Calculated properties

At the DFT-r2SCAN level, interstitial beryllium at the 30° Shockley partial with an indium core in indium monophosphide (InP) (space group No. 216) (Burgers vector 1/6⟨112⟩, line along ⟨110⟩, glide plane (111), core structure: glide set, with its core atoms paired along the line, one defect per 16.7 Å of line) (remark: not checked against measurements; includes the potential of a charged line, which depends on the cell) shows a charge transition level ε(+2/0) at the dislocation core, relative to the bulk VBM of 0.82 eV.